Simulation summary

Formula & System & Theory & Remark & Result \\
\hline
ferroelectric orthorhombic HfO$_{2}$ & oxygen–titanium complex ($\mathrm{O_{i}}$–$\mathrm{Ti_{Hf}}$), ground-state structure at each charge state q & DFT-HSE06 & not checked against measurements & (0/-2) charge transition level above the VBM at -1.5% hydrostatic volume change 2.455 eV; (0/-2) charge transition level above the VBM at +1.5% hydrostatic volume change 2.427 eV; Fermi level above E$_{V}$ at which the stable charge state changes between 0 and -2, with -2% biaxial strain in the (001) plane 2.349 eV; (0/-2) charge transition level above the VBM at -1% strain under uniaxial stress along [100] 2.399 eV; (0/-2) charge transition level above the VBM at +1% strain under uniaxial stress along [100] 2.477 eV \\
hexagonal La$_{2}$O$_{3}$ & oxygen divacancy (VO–VO), charge +1, spin 1/2, on the O site with 6 La at a mean 2.73 Å and the O site with 4 La at a mean 2.39 Å, about Cs symmetry, nucleus: O with 6 La at 2.55 to 2.80 Å, 6.18 Å from the atom with the most spin, mean of 2 alike & DFT-HSE06 & - & local p-channel spin population (PAW-sphere projection) 0.003 electrons \\
rearranged configuration of the OH-covered amorphous SiO$_{2}$ surface after exchange of 0.7 OH groups per nm² for F & reaction OH(surface) + HF(g) → F(surface) + H2O(g), 1.45 nm² surface cell & RPA@PBEsol//r2SCAN+rVV10 & not checked against measurements; one patch of a glass that a learned potential made & integral reaction energy at this coverage, averaged from zero coverage -0.38 eV \\
surface reaction Mo(CH$_{3}$)Cl$_{2}$_ads → Mo(CH$_{3}$)Cl_ads + Cl_ads on single-crystal Mo(110) & - & harmonic transition-state theory on rev-vdW-DF2 & this method missed its lab check on barriers & log10 k$_{fwd}$ (s⁻¹) at 200 °C 11.7; log10 k$_{fwd}$ (s⁻¹) at 300 °C 11.9; log10 k$_{fwd}$ (s⁻¹) at 400 °C 12.1; base-10 logarithm of the per-site reverse rate constant in s⁻¹ at 300 °C and unit coverages 4.8 \\